Calculated properties

We ran RPBE on a W atom occupying a Ni lattice site in cubic NiSi₂ (Fm-3m) (remark: not checked against measurements; the real crystal may never be dilute in its defects; may not be converged with the cell's size) and found that its formation energy relative to that of W's most stable site (extreme Ni-rich limit, where a native defect costs no energy) is 0.44 eV.